Calculated properties

According to DFT (LDA), a (010)-oriented MgO2Zn surface (space group No. 26) (t_film = 5.6 Å) (remark: doubtful: it includes the strain energy of another functional's geometry) has a surface energy of 1.49 J/m2.
At the DFT-PBEsol level, a (100)-oriented Au2Ca2Pb surface (space group No. 127) (t_film = 4.0 Å) shows a surface energy of 0.90 J/m2.
At the DFT-PBEsol level, a neutral missing nitrogen atom (V_N) (site 2 of 2) in β-silicon nitride (space group No. 176) (28-atom simulation cell) shows a mean outward shift of the defect site's first shell of neighbours of -0.102 Å and a largest shift of a host atom of 0.201 Å.
At the PBE+D3(BJ) level, HfSe2TaTe2 (space group No. 6) shows a computed band gap of 0.00 eV.